Cu2OCl2 (Fddd), at 300 K; r2SCAN; median phonon group velocity (heat-carrying modes, minimum-κ direction) 1.3 km/s; median lifetime of heat-carrying phonons along the direction of lowest thermal conductivity 9.1 ps
tin monosulfide (P-1), 300 K; r2SCAN+rVV10; median speed of the phonons responsible for heat conduction along the easiest heat-flow direction 1.2 km/s; median lifetime of the phonons responsible for heat conduction along the easiest heat-flow direction 4.0 ps
Th2N2Se (P-3m1), 600 K; r2SCAN; median phonon group velocity (heat-carrying modes, minimum-κ direction) 1.6 km/s; median lifetime of heat-carrying phonons along the direction of lowest thermal conductivity 15 ps
RaFe2Se4 (I4/m), 300 K; r2SCAN+rVV10; median phonon group velocity (heat-carrying modes, minimum-κ direction) 1.3 km/s; median lifetime of heat-carrying phonons along the direction of lowest thermal conductivity 8.2 ps
Ba2SrGa2As4 (C2/m), 600 K; r2SCAN+rVV10; median phonon group velocity (heat-carrying modes, minimum-κ direction) 1.4 km/s; median lifetime of heat-carrying phonons along the direction of lowest thermal conductivity 5.9 ps
manganite (manganese oxyhydroxide), 600 K; r2SCAN+U; median speed of the phonons responsible for heat conduction along the easiest heat-flow direction 3.8 km/s; median lifetime of the phonons responsible for heat conduction along the easiest heat-flow direction 2.9 ps
Nb4AlC3 MAX phase, 600 K; r2SCAN; median speed of the phonons responsible for heat conduction along the easiest heat-flow direction 2.0 km/s; median lifetime of the phonons responsible for heat conduction along the easiest heat-flow direction 13 ps
Sr2CoScPO3 (P4/nmm), 300 K; r2SCAN; median phonon group velocity (heat-carrying modes, minimum-κ direction) 2.9 km/s; median lifetime of heat-carrying phonons along the direction of lowest thermal conductivity 9.2 ps